1. HgMnO3 (R-3), Va_{Hg}^{×} defect, 40-atom host supercell: DFT (r2SCAN) total spin moment m_s of the cell 1.998 μ_B, maximum site-projected spin moment 2.615 μ_B